DFT results

Au4Si (C2221) / PET-OMAD-S (machine-learned potential) (remark: doubtful: it relaxed to a cell whose proportions differ from the given one's by over 8%) / ΔE_f: -0.02 eV per atom
CdHg2S6Zn3 (P1) / LDA / computed band gap: 0.68 eV
V2AlC, (11-20) film, about 7 Å thick (on the ordered crystal's own axes), with Si for the outermost Al / PBEsol / average nearest-neighbor distance ⟨d_NN⟩: 2.099 Å / separation of the outermost nuclei along the surface normal: 5.832 Å / nearest-neighbor distance between a substituted site and the rest of the film: 2.480 Å
MgPd2Zr (110) surface (Fm-3m), 11.4 Å thick / EAM (force field) / E_surf: 1.36 J/m2
wurtzite-stannite Cu2GeHgS4 (Pmn21), Br atom occupying a S lattice site (Br_{S}) (site 2 of 3), 1 out of 16 / HSE06 / computed gap between the highest occupied and lowest unoccupied levels: 0.000 eV
S3SbY (P21/m) / PET-OMAD-S (machine-learned potential) / modulus of rigidity (Hill average): 30.96 GPa / Hill-averaged Young's modulus: 79.66 GPa / Poisson's ratio (Hill): 0.286 / aggregate compressional wave velocity V_P: 4.754 km s⁻¹ / transverse elastic wave velocity in the polycrystal: 2.602 km s⁻¹ / θ_D^el: 306.9 K
hafnium germanate (HfGeO4) (C2/c), N atom occupying an O lattice site (N_{O}), 1 out of 16 / HSE06@PBE / computed largest gap near E_F: 2.759 eV / computed gap between the highest occupied and lowest unoccupied levels: 2.636 eV / total spin magnetic moment of the cell: 1 μB / largest on-site spin moment: 0.276 μB
Ag3CuIn4Te8 (P-4) / r2SCAN / computed largest gap near E_F: 0.482 eV / computed gap between the highest occupied and lowest unoccupied levels: 0.482 eV
Ge4S2SnTe3 (R3m) / LDA (remark: doubtful: it includes the strain energy of another functional's geometry) / ΔE_f: -0.22 eV per atom
Mg2FeTaO6 (R3), neutral Ta vacancy, 40-atom cell / PBEsol+U (remark: not the ground state) / total spin magnetic moment of the cell: 15 μB / largest on-site spin moment: 4.245 μB
AlAuCaSr (Amm2) / PBEsol / mean density of states in a window of roughly ±0.4 eV centred on E_F: 0.772 states/eV per atom
AgNi2Si (110) surface (P4/mmm), 9.7 Å thick / PBEsol / work function Φ: 4.72 eV
Si4Sn (Imm2), Pb atom occupying a Sn lattice site (Pb_{Sn}), 1 out of 10 / HSE06 / energy of substitution: 0.69 eV
Na2O6TeZr (R-3), Ta atom occupying a Zr lattice site (Ta_{Zr}), 1 out of 4 / r2SCAN / computed largest gap near E_F: 2.883 eV / computed gap between the highest occupied and lowest unoccupied levels: 0.000 eV
MgHfAs2 (R-3m), (11-20) surface, 11.4 Å film / r2SCAN / average nearest-neighbor distance ⟨d_NN⟩: 2.631 Å / extent of the slab's atomic coordinates along the surface normal: 10.04 Å / minimum distance between any two atoms: 2.556 Å
CGeV2 (R3m) / LDA (remark: doubtful: it includes the strain energy of another functional's geometry) / ΔE_f: -0.53 eV per atom
Al2ScSi2 (0001) surface (P-3m1), 12.3 Å thick / MS2 (remark: doubtful: it includes the strain energy of another functional's geometry) / E_surf: 0.95 J/m2
SrTa2O6 (P4/mmm), Nb substituting for Ta, 1 in 8 / SevenNet-0 (machine-learned potential) / energy of substitution: 1.23 eV
CuGaHfPd (110) surface (F-43m), 6.6 Å thick / PBEsol / work function Φ: 4.30 eV
Sb2SnTe4 (R-3m) / LDA / computed largest gap near E_F: 0.212 eV / computed gap between the highest occupied and lowest unoccupied levels: 0.212 eV
BaCaSi (010) surface (Pnma), 7.5 Å thick / rMS-RPBEl / electron affinity (EA): 2.28 eV
GeTa2 (I4/mcm) / PBEsol / computed band gap: 0.00 eV [expt.: GeTa2 (phase not stated): band gap 0 eV (a metal, no gap)]
Br2Cl4K2Ru (101) surface (I4/mmm), 11.4 Å thick / HSE06 / electron affinity (EA): 5.20 eV
CIn5N2P2 (C2/m) / v2-sregTM / mean density of states in a window of roughly ±0.4 eV centred on E_F: 0.423 states/eV per atom